At the HSE level, Hf2Mo (space group P-3m1) shows a theoretical Eg of 0.0 eV.
At the BEEF-vdW level, Ca2Rh3Co2B4 (space group Fmmm, no. 69) shows a theoretical Eg of 0.0 eV.
According to HSE, Mo2CSi (space group P63/mmc, no. 194) has a theoretical Eg of 0.0 eV.
At the r²SCAN level, BeHg3S4 (space group P-43m, no. 215) shows a theoretical Eg of 0.7 eV.